DFT results

At the r2SCAN level, the recoil ejection of O from the surface of fluorinated bixbyite In2O3(111), with 10.1 F per nm² (O atom 1.27 Å below the topmost atom, with 3 O-In bonds to the surface, recoil along the outward surface normal, 1.78 nm² cell, 0 K) shows a ⟨d(O-In)⟩ to the surface before the kick of 2.10 angstrom, a Bader charge on the kicked O atom before the kick of -1.20 e and an average Bader charge on the bonded In neighbours prior to recoil of 1.99 e.